Computed values

CMn6N2 (space group P-31m, no. 162) by DFT-LDA (remark: doubtful: it relaxed to a cell whose proportions differ from the given one's by over 8%) => formation energy -0.40 eV/atom